1. AlTa₅W₄ (P4/mmm, #123): PET-OMat-S (machine-learned potential) lowest optical-branch frequency at the BZ center (negative for an imaginary mode) 44.63 1/cm
2. AuGaZr (Pnma, #62): r2SCAN+D3(BJ)-ATM theoretical band gap Eg 0.00 eV
3. CdHgMgS₃ (Cm, #8), Zn_Hg (site 2 of 2), 1 in 4: r2SCAN lattice parameter a 21.20 Å, b lattice parameter 4.095 Å, lattice constant c 6.665 Å, average distance from the dopant site to its 4 nearest neighbors 2.371 Å, relative change in volume per atom -2.294 %
4. MnNiSn4 (I422): PBEsol net magnetization 0.31 Bohr magnetons per atom
5. Mn3Ga4 (R-3m): PET-OMat-S (machine-learned potential) lowest optical-branch frequency at the BZ center (negative for an imaginary mode) 81.28 1/cm
6. La4BiAs2Se (P2/m), Sb substituting for Bi, 1 in 4: r2SCAN mean density of states in a window of roughly ±0.4 eV centred on EF 0.313 states/eV per atom
7. CsSn2Br5 (Fmmm), neutral Br vacancy (4-fold site), 32-atom cell, from the pure elements: PBEsol formation energy E_f 3.03 eV
8. Hf₃S₂SeTe₃, V_Se (q = 0) in a sheet, 36-atom cell, from the pure elements: LDA (remark: doubtful: it includes the strain energy of another functional's geometry) formation energy E_f 3.32 eV
9. MoSeTe₃V (C2/m, #12), two-dimensional (2D) nanosheet, 1 layer: r2SCAN+rVV10 (remark: doubtful) WF 5.42 eV
10. In2GaP3 (Cm): PET-OMat-S (machine-learned potential) Voigt–Reuss–Hill shear modulus 35.45 GPa, E_VRH 89.41 GPa, VRH Poisson's ratio 0.261, HV (empirical estimate) 5.352 GPa
11. mitrofanovite Pt3Te4 (R-3m): HSE06+D3(BJ) mean density of states in a window of roughly ±0.4 eV centred on EF 0.259 states/eV per atom
12. Br₂CoO₃Sb₂, S_O (site 2 of 2) in a sheet, 1 in 12: HSE06 (remark: not the ground state; doubtful) EA 3.67 eV
13. Ag₂Au₄Ca (I4/mmm, #139): r2SCAN E_f -0.38 eV/atom
14. MgHfO3 (R-3): HSEsol (remark: doubtful) hole eff. mass (directional harmonic avg.) 2.045 mₑ
15. Cu₂MgPtSc₄(101̄0) surface (R3̄m, #166), 6.7 Å film: HSE06 mean density of states in a window of roughly ±0.2 eV centred on EF 0.611 states/eV per atom
16. CoNi₂Zn(100) surface (I4/mmm, #139), 5.3 Å film: SOGGA WF 4.72 eV